Simulation summary

When one Al atom on suspended single-layer 1H-MoSe2 with two adjacent Se2 double vacancies, each an empty column is calculated with r2SCAN+rVV10 (remark: not checked against measurements; a trap on the path costs more to leave; leaving the opening costs more), the barrier to pass through the sheet from where it lands is 0.00 eV.
We ran HSE on polar orthorhombic (Pca21) HfO2 with uncompensated vacancies on 6.25% of the O sites (stress-free, Hf32O60 cell, single domain, axis 1 the long one and 3 along the polarization as counted from fluorite) (remark: not checked against measurements) and found that its piezoelectric constant e33 is -1.70 C/m², its piezoelectric constant e31 is -1.52 C/m², its piezoelectric constant e32 is -1.33 C/m², its piezoelectric constant e15 is -0.19 C/m² and its piezoelectric constant e24 is 0.60 C/m².
When the etch step (*O)Si(OH)3 + H2O(g) → *OH + Si(OH)4(g) (H2O breaking the last Si-O back bond; once the site has reacted with 1 H2O) on (0001)-oriented α-quartz (SiO2) with 9.7 × 10¹⁴ geminal surface hydroxyls per cm² (simulation box with 1.44 nm² in-plane area) is calculated with transition-state theory on rev-vdW-DF2//r2SCAN+rVV10 (remark: r2SCAN+rVV10 missed its lab check on barriers; a higher saddle may lie on the way; the products lie above the transition state), the log10 of the rate of crossing the barrier in s⁻¹ (from the gas at 1 Torr, per free site, 25 °C) is -11.0, the log10 of the rate of crossing the barrier in s⁻¹ (from the gas at 1 Torr, per free site, 250 °C) is -5.7, the log10 of the rate of crossing the barrier in s⁻¹ (from the gas at 1 Torr, per free site, 600 °C) is -2.9, the log10 of the rate constant of crossing the barrier in s⁻¹ (from the adsorbed state, 25 °C) is -9.9, the log10 of the rate constant of crossing the barrier in s⁻¹ (from the adsorbed state, 250 °C) is -0.4 and the log10 of the rate constant of crossing the barrier in s⁻¹ (from the adsorbed state, 600 °C) is 4.5.
We ran HSE06 on r2SCAN geometries on the extrinsic (extra-plane) stacking fault on (111) in GaSb (F-43m) (remark: not checked against measurements) and found that its fault energy is 41.3 mJ/m².
When the gas-phase dissociative electron attachment e⁻ + SiHI2 → SiHI + I⁻ is calculated with ωB97M-V//ωB97X-D3(BJ) (remark: not checked against measurements), the thermochemical threshold energy at 0 K is -1.20 eV.
We ran ωB97M-V//ωB97X-D3(BJ) on the gas-phase ion-pair formation e⁻ + SiMeI2 → SiI2⁻ + CH3⁺ + e⁻ (remark: not checked against measurements) and found that its thermochemical threshold energy at 0 K is 10.07 eV.
We ran ωB97M-V//ωB97X-D3(BJ) on the gas-phase dissociative ionization e⁻ + TiF3(OH) → TiF2(OH)⁺ + F + 2 e⁻ (remark: not checked against measurements) and found that its thermochemical threshold energy at 0 K is 14.31 eV.
When polar orthorhombic (Pca21) Hf0.5Zr0.5O2 with Ga on 6.25% of the cation sites and compensating vacancies on 1.56% of the O sites (+1% biaxial strain relative to the polar phase's (001) plane, lowest-energy orientation for this phase, one Hf15Zr15Ga2O63 SQS cell) is calculated with r2SCAN+rVV10, the mean Bader charge of Ga is 2.00 e, the mean Bader charge of Hf is 2.73 e, the mean Bader charge of Zr is 2.69 e and the mean Bader charge of O is -1.35 e.
When the aqueous equilibrium [AlCl(H2O)5]²⁺ + Cl⁻ ⇌ [AlCl2(H2O)4]⁺ + H2O is calculated with ωB97M-V/SMD//B3LYP-D4 with 12 explicit outer waters (remark: this method missed its lab check; the method's mean absolute error on like measurements is 1.8 log units; a structure keeps a stray imaginary mode), the log10 of the binding constant at 25 °C is -5.9 and the standard Gibbs energy of reaction at 25 °C is 33.7 kJ/mol.
We ran PBEsol on r2SCAN geometries on vacancy-mediated migration of W in TaC (Fm-3m) (substitutional on the Ta site, paired with V_Ta) (remark: not checked against measurements; activation energies built on it missed their lab check) and found that its migration barrier (in all three dimensions) is 5.32 eV and its top of the highest hop in which the guest moves (above the lowest guest-vacancy pair) is 5.05 eV.
When the reaction Si-C + HCl → Si-Cl + H-C of one molecule with one Si-C bond in organosilicate glass (SiCOH) with 25% of the bridging O atoms replaced by CH2 (Si32C16O48H32 supercell) (lowest value found among bonds of this type) is calculated with r2SCAN on r2SCAN+rVV10 geometries (remark: barely checked against measurements; the glass is a bond-switching model; probably about 0.2 eV too low, to judge by coupled cluster on molecules), the transition-state energy (relative to the free gas and the empty glass) is 1.32 eV.
We ran B3LYP-D4/C-PCM on the fourth transition state in the aqueous oxidation of the Si-Sn bond of SiF3-SnH3 (a cluster model of SiGeSn) by HO2⁻ (3 further explicit waters, etchant at 1 mol/L, multistep oxidation; at this point: H transfer) and found that its Si-Sn distance (bond to the leaving group) is 4.857 Å and its magnitude of the imaginary frequency is 77 cm-1.
We ran optB88-vdW//rev-vdW-DF2 on RhO(CH2CHCHCH2)* dissociation to Rh(CH2CHCHCH2)* + O* at the (111) surface of rhodium (remark: the same calculation in rev-vdW-DF2 missed its lab check; the saddle has no imaginary mode on a rigid slab; DFT didn't follow the whole path) and found that its activation barrier from the adsorbed reactant is 0.01 eV.
When a freestanding AlN thin film with (10-10) orientation and 6 cation layers derived from the wurtzite structure (P63mc) ((2×1) surface cell of 31 Å², 1 NH3 adsorbed per side) is calculated with r2SCAN+rVV10 (remark: not checked against measurements), the polar displacement in the film's middle as a share of the bulk's (along the bulk's direction) is 100 %, the polar displacement of the cations relative to the anions in the film's middle (in-plane magnitude) is 0.588 Å and the polar displacement of the cations relative to the anions in the film's middle (out-of-plane magnitude) is 0.000 Å.
When a free-standing (100) film of 6 cation layers cut from monoclinic (P21/c) ZrO2 (with 4 H2O taken up on each face per 28 Å² cell) is calculated with HSE06 on r2SCAN+rVV10 geometries (remark: the same calculation in r2SCAN+rVV10 missed its lab check), the surface energy (mean of both faces, relative to the crystal and free H2O at 0 K) is -0.61 J/m2 and the energy change from the bare film (per H2O taken up, negative if favorable) is -0.965 eV.
When RuAl (Pm-3m) (uniaxial strain ⊥ (111), zero transverse strain) is calculated with r²SCAN (remark: run without spin, though a magnetic state lies lower at the highest stress), the distance between the Ru-Al neighbours that the load stretches most (at 15% tensile strain) is 2.969 Å.